Computed values

* PbBiO2Cl (space group P21/m), As substituting for Bi, 1 in 8: r²SCAN substitution energy 0.76 eV
* TaNb2WCo8 (space group #156), Hf incorporated on the Nb sublattice (next to 12 Co, 1 Nb and 3 W), 1 out of 6: r²SCAN substitution energy -0.37 eV
* Au8Ga3Sn2 (space group C2/m), Zn substituting for Ga (8-fold site), 1 in 6: r²SCAN substitution energy 0.01 eV
* Cu2ZnSiSe4 (space group Pmn21), Cr substituting for Si, 1 in 4: GGA-PBEsol substitution energy 0.79 eV
* Zr5Te4 (space group #87), N incorporated on the Te sublattice, 1 out of 12: r²SCAN substitution energy 0.58 eV
* cubic perovskite BaNbO3 (space group Pm-3m), Ge substituting for Nb, 1 in 8: GGA-PBEsol (remark: doubtful) substitution energy 4.06 eV
* Cr3Si-type Ti3Pt, Ni incorporated on the Pt sublattice, 1 out of 8: GGA-PBEsol substitution energy 1.93 eV
* In3SeF7, Cl incorporated on the F sublattice (site 1 of 3) in a sheet, 1 out of 21: HSE substitution energy 1.47 eV
* Hf5Zr3C8 (space group P3m1), V substituting for Zr (site 2 of 3), 1 in 9: PET-OMat-S (machine-learned potential) substitution energy 1.38 eV
* ZrMn2Pd9 (space group #123), Ag incorporated on the Pd sublattice (site 4 of 4), 1 out of 18: PET-OMat-S (machine-learned potential) substitution energy 0.45 eV
* MgGa2SnN4 (space group #121), Pb incorporated on the Sn sublattice, 1 out of 4: PET-OMat-S (machine-learned potential) substitution energy 1.90 eV
* Mg6Si2N (space group #225), Sn incorporated on the Mg sublattice, 1 out of 48: GGA-PBEsol (remark: doubtful) substitution energy 0.79 eV
* Hf2Se3Te (space group #6), Cl incorporated on the Se sublattice (site 2 of 3), 1 out of 12: rVV10 substitution energy -0.68 eV
* RhCo5Ni4 (space group #1), Cu incorporated on the Ni sublattice (site 2 of 4), 1 out of 12: r²SCAN substitution energy 0.31 eV
* YbNi2B2C (space group #139), Ge incorporated on the C sublattice, 1 out of 5: GGA-PBEsol substitution energy 2.22 eV
* zeta′-Au5Sn, Mo incorporated on the Sn sublattice, 1 out of 4: GGA-PBEsol substitution energy 1.82 eV
* monoclinic LiBaPO4, Sb incorporated on the P sublattice, 1 out of 6: MS-PBEl (remark: doubtful: it includes the strain energy of another functional's geometry) substitution energy 5.75 eV
* La2Pt3HfGe4 (space group #21), Si incorporated on the Ge sublattice (site 1 of 3), 1 out of 12: r²SCAN substitution energy -0.41 eV
* LaPt4Zn6 (space group #187), Ag incorporated on the Zn sublattice (11-fold site), 1 out of 18: PET-OMAD-S (machine-learned potential) substitution energy 0.86 eV
* A15 Nb3Sn, Y incorporated on the Nb sublattice, 1 out of 24: r²SCAN substitution energy 0.90 eV
* Rb2HgSnTe4 (space group #121), Sr incorporated on the Rb sublattice, 1 out of 8: GGA-PBEsol (remark: doubtful) substitution energy -1.07 eV
* Hf2Ti2SnS10, Te incorporated on the S sublattice (next to 1 Sn and 2 Ti) in a sheet, 1 out of 30: PET-MAD-S 1.6 (machine-learned potential) substitution energy 0.83 eV
* Hf3Zr2Ge3 (space group P63/mcm), As substituting for Ge, 1 in 12: HSE substitution energy -0.52 eV
* Rb3MgH5 (space group #140), Na incorporated on the Rb sublattice (8-fold site), 1 out of 12: PBEsol+D3 (remark: doubtful: it includes the strain energy of another functional's geometry) substitution energy 0.50 eV
* TiIr3O8 (space group #148), N incorporated on the O sublattice (next to 3 Ir), 1 out of 16: optB88-vdW (remark: doubtful: it includes the strain energy of another functional's geometry) substitution energy 1.60 eV
* haradaite (SrVSi2O7), S incorporated on the O sublattice (site 4 of 4), 1 out of 28: HSE substitution energy 3.89 eV
* Sc4C3 (space group #220), Ru incorporated on the Sc sublattice, 1 out of 16: GGA-PBEsol substitution energy 2.21 eV
* Zr6FeSb2 (space group #157), Sc incorporated on the Zr sublattice (14-fold site), 1 out of 18: SevenNet-l3i5 (machine-learned potential) substitution energy 0.12 eV
* delafossite CuAlO2 (space group #166), Se incorporated on the Al sublattice, 1 out of 7: r²SCAN substitution energy 10.54 eV
* NbRh (space group #123), Na incorporated on the Rh sublattice, 1 out of 16: GGA-PBEsol (remark: doubtful) substitution energy 3.54 eV
* Ru2Si (space group #62), Co incorporated on the Ru sublattice (site 2 of 2), 1 out of 16: HSE (remark: doubtful: it includes the strain energy of another functional's geometry) substitution energy 0.80 eV
* A15 Cr3Ir, Cd incorporated on the Ir sublattice, 1 out of 8: r²SCAN substitution energy 2.74 eV